Computed values

According to GFN1-xTB (tight binding), cooperite (PtS) ((100) plane strained biaxially by +1.5%, remaining dimensions unchanged) has a minimum optical phonon frequency ω$_{min}$ at the Γ point (imaginary modes negative) of 74.82 cm⁻¹.